Computed values

Within DD-r2SCAN, the C_Si–Va_Si center in 4H-silicon carbide (first defect on the hexagonal (h) and second on the cubic (k) Si site, net magnetic moment 3 μB when the charge is -1 and 2 μB when it is -2) (remark: the spin is unsure; such values missed their lab check) is found to have a Franck–Condon energy EFC in final charge state -1, from the ground-state geometry of initial charge state -2 of 0.34 eV, a Huang–Rhys factor on the q = -1 potential energy surface, starting from the q = -2 structure of 4.7, an accepting-mode phonon energy ħΩ for charge state -1, along the -1/-2 configuration coordinate of 63 meV, a Franck–Condon energy EFC in final charge state -2, from the ground-state geometry of initial charge state -1 of 0.34 eV, a Huang–Rhys factor on the q = -2 potential energy surface, starting from the q = -1 structure of 4.4 and an accepting-mode phonon energy ħΩ for charge state -2, along the -1/-2 configuration coordinate of 68 meV.

The W_Hf–Va_O center in monoclinic hafnium oxide (on the 3-fold Hf-coordinated O site (mean O–Hf 2.08 Å), magnetic moment 2 μB in the +2 charge state and 1 μB in the +1 state, metastable configuration for charges +2 and +1) was studied in HISS (remark: such values missed their lab check), where its Franck–Condon energy EFC in final charge state +2, from the ground-state geometry of initial charge state +1 equals 1.02 eV, its Huang–Rhys factor on the q = +2 potential energy surface, starting from the q = +1 structure equals 37, its accepting-mode phonon energy ħΩ for charge state +2, along the +2/+1 configuration coordinate equals 22 meV, its Franck–Condon energy EFC in final charge state +1, from the ground-state geometry of initial charge state +2 equals 1.11 eV, its Huang–Rhys factor on the q = +1 potential energy surface, starting from the q = +2 structure equals 40 and its accepting-mode phonon energy ħΩ for charge state +1, along the +2/+1 configuration coordinate equals 23 meV.